Calculated properties

formula  space group  system  theory  remark  result
Ir2TaGa  P4/mmm  -  r2SCAN  -  bulk modulus B0 269 GPa
monoclinic Cu2HgGeSe2S2  No. 5  (110) surface  r2SCAN  -  surface energy per unit area 0.41 J/m2
Fe4AlSi3  R3  (10-11) surface  r2SCAN  on the FeAl side of (10−11), with the saddle 0.09 eV below the gas  dissociative adsorption barrier of gas-phase NH3 (r2SCAN) 0.00 eV
triclinic BaCHF2  No. 2  -  r²SCAN+rVV10  -  shear modulus G 24 GPa; elastic modulus (E) 62 GPa